HfFe4Pt in F-43m, Ti substituting for Hf, 1 in 4 by DFT (r2SCAN) (remark: doubtful) => substitution energy 0.31 eV
Sr5Ge2Si in I4/mcm, Pb substituting for Si, 1 in 4 by DFT (PBEsol) (remark: doubtful: it relaxed to a cell whose proportions differ from the given one's by over 8%) => substitution energy -0.79 eV
rhombohedral BiRhS2 in R-3m, O at the S position (OS), 1/14 substitution by DFT (PBEsol) => substitution energy -0.18 eV
A15 Mo3Ge, Ta at the Mo position (TaMo), 1/24 substitution by DFT (LDA) (remark: doubtful: it includes the strain energy of another functional's geometry) => substitution energy -0.36 eV
BaBi2O6 in Fddd, Mo substituting for Bi, 1 in 8 by WC (remark: doubtful: it includes the strain energy of another functional's geometry) => substitution energy -4.27 eV
tetragonal Ta2Se in P4/nmm, Au at the Ta position (AuTa) (14-fold site), 1/16 substitution by DFT (PBEsol) (remark: doubtful: it includes the strain energy of another functional's geometry) => substitution energy 0.93 eV
hexagonal ScYCS in P63mc, N at the C position (NC), 1/8 substitution by PET-MAD-S 1.6 (machine-learned potential) => substitution energy -2.79 eV
monoclinic Ga2Au5Ge2 in C2/m, Si at the Ga position (SiGa), 1/6 substitution by hybrid DFT (HSE06) => substitution energy 0.78 eV